Simulation summary

At the PBEsol on rescaled r²SCAN geometries level, a free-standing 2.34 nm thick (110) film of Al2Au (Fm-3m, No. 225) (conduction along [001] at 300 K, 11 atomic planes thick) (remark: not checked against measurements) shows a ballistic-limit G/W (chemical potential shift Δμ = -0.2 eV) of 19.5 G₀/nm, a ballistic-limit G/W (chemical potential shift Δμ = -0.1 eV) of 19.2 G₀/nm, a ballistic-limit G/W (chemical potential shift Δμ = +0.1 eV) of 16.7 G₀/nm and a ballistic-limit G/W (chemical potential shift Δμ = +0.2 eV) of 17.2 G₀/nm.
At the r²SCAN+rVV10 level, a shorted capacitor of tetragonal (P4mm) PbTiO3 (001) on SrO-ended SrRuO3(001) and under Ir(001) (17 cation planes thick, ending in TiO2, cubic perovskite SrRuO3 and fcc Ir strained to fit the film, abrupt single-domain model, polarized away from the top interface, reached by spontaneous reversal from the opposite polarity, at the interface that the polarization points toward) (remark: not checked against measurements; the film reconstructed here) shows a film–electrode spacing, measured from the outermost cations to the first electrode plane of 1.94 Å, a corrugation of the electrode plane nearest the film of 0.29 Å, an electrode Bader charge (half nearest the interface) of -0.20 e/nm², a mean QTAIM charge of the outermost O atoms in the film of -1.29 e and a maximum vertical offset Δz of the film's O from its outermost cations (positive toward the electrode) of -0.20 Å.
At the transition-state theory on HSE06-D3(BJ)//r²SCAN+rVV10 level, the reaction O-H* + O-SiCl3* → (O)2SiCl2* + HCl (later ligand exchange; following O-H* + SiCl4 → O-SiCl3* + HCl; the grafted Si is bonded to two O of the surface) on hydroxylated monoclinic HfO2(-111), with 2.3 terminal OH and 2.3 bridging OH per nm² (1.31 nm² cell) (remark: r2SCAN+rVV10 missed its lab check on barriers; other bonds change too; the forward barrier counts from a state in which a bond has already changed; the products lie above the transition state; the saddle may be that of another motion) shows a log10 of the rate constant of crossing the barrier from an intermediate in s⁻¹, 100 °C of -3.1, a log10 of the rate constant of crossing the barrier from an intermediate in s⁻¹, 200 °C of 0.5, a log10 of the rate constant of crossing the barrier from an intermediate in s⁻¹, 300 °C of 2.8 and a log10 of the rate constant of crossing the barrier from an intermediate in s⁻¹, 400 °C of 4.5.
According to LAK on r²SCAN geometries, an O atom (bonded to 2 In and 2 Ga; 3.38 Å from the defect) at an O vacancy (charge +2; the missing O was bonded to 2 In and 1 Ga; nearest metals In at 2.3 Å, Ga at 2.3 Å, In at 2.4 Å, Ga at 3.2 Å and In at 3.4 Å) in amorphous ternary oxide containing indium and gallium in a mole ratio of 3 to 1 (remark: such values missed their lab check; a learned potential made the glass; includes a lasting rearrangement of the glass) has an electric quadrupole coupling constant C_Q of the O-17 nucleus of 1.95 MHz.
At the LAK on r²SCAN geometries level, an O atom (bonded to 2 Ga and 1 Zn; 2.53 Å from the defect) at an O vacancy holding one H (charge -1; as H on metal; the missing O was bonded to 2 Ga and 1 Zn; nearest metals Ga at 1.4 Å, Ga at 2.1 Å, Zn at 2.6 Å, Ga at 2.9 Å and Ga at 3.1 Å) in a-In–Ga–Zn–O with cation ratio In:Ga:Zn = 1:2:1 (remark: such values missed their lab check; a learned potential made the glass; it may ionize in a larger cell; metals trap two of the electrons, and in HSE06 such forms are almost never as stable as charge +1) shows an electric quadrupole coupling constant C_Q of the O-17 nucleus of 4.70 MHz.
At the harmonic transition-state theory on optB88-vdW//rev-vdW-DF2 level, the reaction Ir(hfac)(CO)2* → Ir(CF3C(O)CC(CF3)O)(CO)2* + H* on Ir(111) precovered with 4.3 C2H5 per nm² (1.61 nm² cell, hfac: hexafluoroacetylacetonate) (remark: the same calculation in rev-vdW-DF2 missed its lab check on clean surfaces' barriers; the barrier may be too high, as the path starts above the reactants' lowest state; any barrier to entering the layer is left out; may be too fast, as any rise to the separated fragments isn't counted) shows a decadic logarithm of the reactive sticking coefficient at 300 °C in the absence of blocking by the layer of -4.7.
According to ωB97X-D3(BJ), the transition state for the gas-phase protolysis reaction AlF3 + HBr → AlBrF2 + HF (along the singlet reaction coordinate) has a bond-forming H···F distance of 1.29 Å and a forming-bond H-F Mayer BO of 0.30.
According to DFT-HSE06, a vanadium substitutional on silicon in 3C-SiC (F-43m, No. 216) (3C polytype, charge -1, spin 1, about Td symmetry, nucleus: C with 4 Si at 1.87 to 1.89 Å, 4.78 Å from the atom with the most spin, mean of 12 alike) has an isotropic ¹³C hyperfine coupling constant of 0.79 MHz, a ¹³C anisotropic hyperfine parameter b (A∥ = a + 2b) of 0.16 MHz and a net spin within the atom's Voronoi cell of 0.000 electrons.
At the PBEsol on r²SCAN geometries level, Nb on Ru's site in Ru2Al3 (I4/mmm) (rich limits set by the pure elements or spontaneous vacancies, ignoring other compounds) (remark: not checked against measurements) shows a dissolution energy of Nb from bulk Nb (Ru-rich) of 1.66 eV and a dissolution energy of Nb from bulk Nb (Al-rich) of -0.01 eV.
At the RPBE//rev-vdW-DF2 level, cyclo[CH2CH2CH2CH2CH2CH]* → cyclo[CH2CH2CH2CH2CHCH]* + H* on Si/Ti-terminated Ti5Si3(0001) (remark: not checked against measurements; the program warned about an electronic state) shows a ΔE_rxn (species adsorbed separately) of -0.39 eV.
At the RPBE ΔSCF on r²SCAN+rVV10 geometries level, an N atom (in C2H6N; bonded to 2 C, and to 2 Ru of the surface) of reacted Ta(NMe2)5 (split into C8H24N4Ta (on Ru) and C2H6N (on Ru)) on clean (0001) surface of ruthenium (coverage 0.99 × 10¹⁴ cm⁻²) (remark: not checked against measurements; other products may be lower) shows a core-level N 1s binding-energy shift (relative to N bonded to 2 C and Ta in gaseous Ta(NMe2)5, a mean over 5 such atoms, after adding the adsorbate-free surface's work function) of 0.61 eV.
At the HSE06-D3(BJ)//r²SCAN+rVV10 with a CCSD(T) cluster correction level, the etch step (*O)2SiF2 + HF(g) + NH3(g) → (*O)SiF3 + *OH + NH3(g) (HF breaking the Si-O back bond, with NH3 as the proton's relay; once the site has reacted with 1 HF) on low quartz SiO2(10-10) with 7.6 vicinal silanols per square nanometre (simulation cell of 1.31 nm²) (remark: not checked against measurements; a better way to the gas may need less) shows an energy required to desorb the volatile reaction product of 0.49 eV.
At the B3LYP-D4/C-PCM level, the fourth transition state in the aqueous cleavage of the Si-O bond of Si(OH)2F-OSi(OH)3 (a cluster model of SiO2) by water (2 further explicit waters, in pure water, associative path; at this point: Si-O breaks) shows a Si–O_LG distance (LG: leaving group) of 2.209 Å and a modulus of the imaginary frequency ω_i of 124 cm-1.
According to r²SCAN+rVV10, the reaction Si-H + H2S → Si-SH + H2 of one molecule with one Si-H bond in hydrogenated amorphous silicon (a-Si:H) containing 10% hydrogen (H12Si108 supercell) (at one 1.49 Å bond picked as typical, with the attacked Si bonded to 2 H and 2 Si, and the leaving H to 1 Si, at the transition state) (remark: a learned potential made the glass) has an imaginary frequency (rest of the glass fixed) of 1046 cm-1, a distance between the attacked Si and the leaving H of 1.67 Å, an internuclear distance r between the attacked silicon and the sulfur of the attacking molecule of 2.52 Å, a S–H distance (S from the molecule, H the transferred atom) of 1.63 Å and a separation between the leaving and transferred hydrogen atoms of 1.01 Å.
According to LAK on r²SCAN geometries, an H atom (of a hydroxyl; nearest O at 0.967 and 2.41 Å; its O has In at 2.27 Å (which has 5 O), In at 2.28 Å (5 O), In at 2.29 Å (6 O)) at interstitial H (charge +1; as a hydroxyl; nearest metals In at 2.5 Å, Ga at 2.6 Å, In at 2.7 Å, In at 2.7 Å and In at 2.7 Å) in amorphous In-Ga-Zn oxide (In:Ga:Zn = 3:1:1) (remark: such values missed their lab check, which had only other elements; a learned potential made the glass) has a C_Q (e²qQ/h) of ²H of 0.303 MHz and an asymmetry η_Q of the quadrupole coupling tensor of 0.04.
At the ωB97M-V//ωB97X-D3(BJ) level, the gas-phase ion-pair formation e⁻ + BH(tBu)2 → B(tBu)2⁺ + H⁻ + e⁻ (remark: not checked against measurements) shows a 0 K thermochemical threshold energy of 9.05 eV.
According to DFT-PBEsol, an arsenic substitutional on nitrogen neighboring a nitrogen vacancy in theta-TaN (most stable configuration on the diffusion path) (remark: a doubtful electronic state; not checked against measurements) has a m_loc (solute) of 0.0 Bohr magnetons and a total magnetization change on defect formation of 0.0 Bohr magnetons.
According to RPBE//rev-vdW-DF2, WOF4 on silicon-terminated tetragonal WSi2(112) with a pre-existing CH3 coverage of 4.8 per nm² (in-plane cell area 1.24 nm²) (remark: the same calculation in rev-vdW-DF2 missed its lab check on clean surfaces; it binds differently on the clean surface) has an E_ads − E_ads(clean surface), positive if weaker of 0.06 eV.
At the DFT-r2SCAN level, Fe on Hf's site in HfZrO4 (Pc) (net spin 5 μB at charge +1 and 6 μB at charge 0) (remark: the same atoms are lower as another defect; the spin is unsure; the host itself traps this carrier about as well; this method missed its lab check) shows a (+/0) CTL above the VBM of 0.50 eV and a (+/0) CTL below the CBM of 3.97 eV.
At the LAK on r²SCAN geometries level, an In atom (bonded to 5 O; 3.75 Å from the defect) at interstitial H (charge +1; as a hydroxyl; nearest metals Ga at 2.4 Å, Ga at 2.5 Å, In at 2.7 Å, Ga at 2.9 Å and Ga at 3.0 Å) in amorphous In-Ga-Zn oxide (In:Ga:Zn = 2:3:1) (remark: such values missed their lab check, which had only other elements; a learned potential made the glass) shows a ¹¹⁵In NMR quadrupolar coupling parameter C_Q of -192 MHz.
At the HSE06 ΔSCF level, an added F atom (bonded to 1 Zr at 2.15 Å and 1 Hf at 2.16 Å with an angle of 108°; 0.8 Å into the orthorhombic Hf0.5Zr0.5O2 from the interface) at an O vacancy with added 2 F (charge 0; 0.7 Å into the orthorhombic Hf0.5Zr0.5O2 from the interface) in a stack of orthorhombic Hf0.5Zr0.5O2(100) film on an amorphous SiO2 substrate (remark: atoms' shifts narrowly missed their lab check; one small model of the interface; the alloy is an ordered stand-in) shows a core-level F 1s binding energy (from the valence band maximum of orthorhombic Hf0.5Zr0.5O2, calibrated to one measured line) of 682.51 eV.
According to DFT-r2SCAN, Hf0.5Zr0.5O2 in the orthorhombic Pbcn structure with 12.5% Sc and 6.25% W substitution on the cation sublattice (fully relaxed, single Hf13Zr13Sc4W2O64 SQS) (remark: not checked against measurements) has a shortest axis of the pseudocubic unit cell of 4.918 Å, a median of the three pseudocubic lattice parameters of 5.217 Å and a pseudocubic long-axis length of 5.733 Å.
According to r²SCAN with half a core hole, an O atom (neighbours Zn at 1.96 Å (which has 4 O), Zn at 1.97 Å (4 O), Ga at 2.01 Å (5 O), In at 2.13 Å (5 O)) in a-In–Ga–Zn–O with cation ratio In:Ga:Zn = 1:3:6 (defect-free quenched configuration #5, spectral broadening 1 eV, measured ZnO peak used as the energy calibration standard) (remark: such values missed their lab check; a learned potential made the glass) has an O K-edge absorption onset at a cross section of 0.25 Mb of 531.99 eV, an E_centroid (O K-edge XAS, 528–548 eV) of 539.13 eV, an energy of the 1st of 4 peaks in the oxygen K-edge X-ray absorption spectrum of 534.2 eV, a position of the 2nd of 4 oxygen K-edge absorption peaks of 539.8 eV, a position of the 3rd of 4 oxygen K-edge X-ray absorption peaks of 542.2 eV and an energy of the 4th of 4 peaks in the oxygen K-edge X-ray absorption spectrum of 546.3 eV.
At the DFT-HSE06 level, Ru on Sn's site in rutile SnO2 (P42/mnm) (charge +1, spin 3/2, about D2h symmetry, nucleus: O with 1 Ru at 1.98 Å and 2 Sn at 2.11 Å, 1.98 Å from the atom with the most spin, mean of 2 alike) shows an isotropic hyperfine parameter a for ¹⁷O of -1.72 MHz, an A_dip(¹⁷O) (A∥ = A_iso + 2A_dip) of -4.01 MHz, an oxygen-17 quadrupole coupling constant (QCC) of 6.48 MHz, an asymmetry of the EFG tensor of 0.60, a net spin within the atom's Voronoi cell of 0.092 electrons and a local s-channel spin population (PAW-sphere projection) of 0.001 electrons.
At the r²SCAN-D4/SMD//B3LYP-D4 level, HF-mediated Ga–Sb bond scission in the GaSb model cluster Ga(OH)2(H2O)-SbH2 in water (1 M etchant, 3 extra explicit solvent waters, competing path to the lowest found, bond from metal to incoming group forms first) (remark: this method missed its lab check; the metal has fewer neighbors than in many solids, so may react far more easily than its film; the metal may hold too few waters; ωB97M-V's barriers on metals are below measured ones) shows a Gibbs free energy barrier at 25 °C (largest rise from the reactants or any preceding minimum) of 99.9 kJ mol⁻¹.
According to optB88-vdW//rev-vdW-DF2, O2 dissociation (O2* → 2 O*) on Rh(211) with 1.7 preadsorbed acac ligands per nm² (1.78 nm² cell, acac: acetylacetonate) (remark: the same calculation in rev-vdW-DF2 missed its lab check on clean surfaces' barriers; the clean surface's value is doubtful; the clean surface's cell may differ in width) has a ΔE_TS relative to the clean surface (gas-phase reference for both) of -0.11 eV.
At the HSE06 on r²SCAN geometries level, one W interstitial in porous carbon-doped oxide (SiCOH) with a methyl-to-Si ratio of 2/3 (total charge +1, sample mean over the set of cells) (remark: not checked against measurements; the glass is a bond-switching model; a saddle is unconfirmed; an electronic state is unsure; a lower path may be missing) shows an energy barrier to migrate 10 Å from the most stable site of 2.58 eV.
At the DFT-HSE06 level, a magnesium substitutional on silicon neighboring a phosphorus substitutional on silicon in β-Si3N4 (P63/m, No. 176) (charge +1, spin 1, about C1 symmetry, nucleus: Si with 4 N at 1.72 to 1.74 Å, 3.54 Å from the atom with the most spin) (remark: the isotropic part lacks core polarization) shows a weakest principal silicon-29 hyperfine coupling of 15.5 MHz, a ²⁹Si A-tensor principal component of second-largest magnitude of 15.7 MHz and a ²⁹Si HF tensor principal value A_ii (largest in magnitude) of 16.0 MHz.
At the DFT-r2SCAN level, polar orthorhombic HfO2 (space group Pca2_1) with 3.12% of the cations replaced by Sr and 3.12% by W (zero external stress, one Hf30SrWO64 SQS supercell, one domain, index 1 for the long axis and 3 for the polar axis, pointing along P relative to fluorite) (remark: not checked against measurements) shows an elastic modulus C11 of 327 GPa, an elastic modulus C22 of 394 GPa, an elastic modulus C33 of 383 GPa, an elastic modulus C23 of 127 GPa, an elastic modulus C13 of 93 GPa and an elastic modulus C12 of 126 GPa.
At the optB88-vdW//rev-vdW-DF2 level, the reaction Cu(P(CH3)3)(acac)* → Cu(acac)* + P(CH3)3* on Al/Cu-terminated θ-CuAl2(101) (acac: acetylacetonate) (remark: this method puts whole depositions too far uphill) shows a ΔE_rxn (species adsorbed separately) of -0.53 eV.
According to PBEsol ΔSCF on r²SCAN geometries, a carbon substitutional on nitrogen neighboring a hafnium substitutional on aluminum in AlN (charge 0, atom: Al with 3 N at 1.90 to 1.91 Å and 1 C at 1.92 Å, 1.9 Å from the defect) (remark: such values missed their lab check, which had only other elements) has a ΔE_B(Al 2p) relative to the perfect crystal of -0.55 eV.
According to DFT (LDA), a bilayer of BiTeCl (Cl-Bi-Te from the bottom) on BiTeCl (Te-Bi-Cl from the bottom) in AbC AbC stacking (stacking sequence read from the bottom up, capital letters denote anions) (remark: not checked against measurements) has a valence band maximum with respect to the top-surface vacuum level of -6.012 eV and a conduction band edge E_c relative to the vacuum level on the upper side of -4.326 eV.